Calculated properties

[MACE-MPA-0 (machine-learned potential)] ZrHfO4 (Pmc21): E_f = -3.61 eV/atom
[PET-OMAD-S (machine-learned potential)] ZrWHfC3 (P3m1): E_f = -0.67 eV/atom
[MACE-MPA-0 (machine-learned potential)] InAlO3 (R-3c): atomic volume = 10.3 Å3/atom
[PBEsol] SnSiC2 (P3m1): unit cell dimension a = 3.320 Å, unit cell dimension c = 16.41 Å, mass per unit volume = 5.431 g/cm³, mean NN distance = 1.965 Å, minimum first-shell coordination distance d_min of Sn = 2.095 Å, maximum distance from Sn to its first-shell neighbors = 2.199 Å
[PBEsol] In2PSb (R3m): lowest q = 0 optical phonon frequency ν_opt (minus sign if imaginary) = 38.73 cm^-1
[PET-OMat-S (machine-learned potential)] LaBiAl2O6 (I-42m), +1.5% uniaxial strain along [100]: energy relative to the unstrained structure = 2.066 meV/atom, uniaxial stress σ (positive in tension) = 3.913 GPa
[r2SCAN] TaTe2, freestanding sheet: density of states within about 0.2 eV of the Fermi energy = 0.883 states/eV per atom
[AM05] Pb2NbZrO6 (P4/mmm): DOS at the Fermi level = 0.392 states/eV per atom